Computed values

* AgHg2InTe4 (I-42m), start: HSE06: GW (G0W0@HSE06) theoretical band gap Eg 0.59 eV
* Ca2CrSbO6 (P21/c): r²SCAN+U+rVV10 theoretical band gap Eg 2.29 eV